- HfO2 in Pca21, Al on Hf's site next to F on O's site, charge +1, spin 1/2, on the O site with 3 Hf at a mean 2.10 Å, about C1 symmetry, nucleus: Hf with 7 O at 2.01 to 2.30 Å, 2.3 Å from the atom with the most spin: PBEsol on HSE06 geometries (remark: a lower, rearranged state exists; the electron may be partly the host's own) net spin on the atom (in its Voronoi cell) -0.005 electrons
- C in Fd-3m, Hg on C's site, charge +1, spin 3/2, about Td symmetry, nucleus: C with 4 C at 1.54 to 1.56 Å, 2.56 Å from the atom with the most spin, mean of 12 alike: r2SCAN on HSE06 geometries net spin on the atom (in its Voronoi cell) 0.016 electrons
- 3C-SiC in F-43m, Zn on Si's site, 3C polytype, charge +1, spin 3/2, about Td symmetry, nucleus: Si with 4 C at 1.88 to 1.89 Å, 3.59 Å from the atom with the most spin, mean of 6 alike: HSE06 net spin on the atom (in its Voronoi cell) 0.000 electrons
- diamond cubic Si in Fd$\bar{3}$m, cubic, S$_{\mathrm{Si}}$–In$_{\mathrm{Si}}$, charge 0, spin 1/2, about C3v symmetry, nucleus: Si with 4 Si at 2.35 to 2.37 Å, 3.76 Å from the atom with the most spin, mean of 6 alike: HSE06 (remark: probably depends on the cell's size) net spin on the atom (in its Voronoi cell) 0.015 electrons, net s spin on the atom (in its PAW sphere) 0.002 electrons, net p spin on the atom (in its PAW sphere) 0.002 electrons, net d spin on the atom (in its PAW sphere) 0.001 electrons
- hexagonal La2O3 in P-3m1, Al on La's site next to Y on La's site, charge +1, spin 1/2, about C1 symmetry, nucleus: La with 7 O at 2.34 to 2.84 Å, 4.62 Å from the atom with the most spin: HSE06 (remark: a lower, rearranged state exists) net spin on the atom (in its Voronoi cell) 0.003 electrons, net p spin on the atom (in its PAW sphere) 0.002 electrons
- diamond-cubic Ge in Fd-3m, Cu on Ge's site, at the measured lattice, charge 0, spin 1/2, about Cs symmetry, nucleus: Ge with 1 Cu at 2.30 Å and 3 Ge at 2.45 Å, 2.3 Å from the atom with the most spin: r2SCAN on HSE06 geometries (remark: probably depends on the cell's size; sensitive to the k-mesh) net spin on the atom (in its Voronoi cell) 0.003 electrons
- zinc-blende SiGe in F-43m, interstitial Co, an ordered alloy, charge 0, spin 3/2, about Td symmetry, nucleus: Si with 4 Ge at 2.40 Å, 4.61 Å from the atom with the most spin, mean of 12 alike: HSE06 net spin on the atom (in its Voronoi cell) 0.018 electrons, net s spin on the atom (in its PAW sphere) 0.001 electrons, net p spin on the atom (in its PAW sphere) 0.005 electrons
- ZB InP, H$_{\mathrm{i}}$–O$_{\mathrm{P}}$, charge +1, spin 1/2, about C3v symmetry, nucleus: P with 4 In at 2.55 to 2.59 Å, 4.11 Å from the atom with the most spin, mean of 6 alike: r2SCAN on HSE06 geometries (remark: this charge is never the stable one) net spin on the atom (in its Voronoi cell) 0.009 electrons
- monoclinic ZrO$_{2}$ in P2$_{1}$/c, monoclinic, V$_{\mathrm{O}}$–Sr$_{\mathrm{Zr}}$, charge -1, spin 1/2, on the O site with 3 Zr at a mean 2.09 Å, about C1 symmetry, nucleus: O with 3 Zr at 2.07 to 2.15 Å, 2.15 Å from the atom with the most spin: r2SCAN on HSE06 geometries net spin on the atom (in its Voronoi cell) 0.036 electrons
- HfZrO4 in Pc, Ga on Hf's site next to Ti on Hf's site, polar orthorhombic phase, Hf and Zr in alternate (001) planes, charge 0, spin 1/2, about C1 symmetry, nucleus: Hf with 7 O at 2.10 to 2.28 Å, 3.5 Å from the atom with the most spin: DD-PBE0 on HSE06 geometries (remark: a lower, rearranged state exists) net spin on the atom (in its Voronoi cell) -0.003 electrons
- alpha-Al$_{2}$O$_{3}$ in R$\bar{3}$c, rhombohedral, Hf$_{\mathrm{Al}}$–Cl$_{\mathrm{O}}$, charge +1, spin 1/2, about C1 symmetry, nucleus: Hf with 5 O at 2.00 to 2.22 Å and 1 Cl at 2.37 Å, part of the defect and with the most spin: DD-PBE0 on HSE06 geometries net spin on the atom (in its Voronoi cell) 0.639 electrons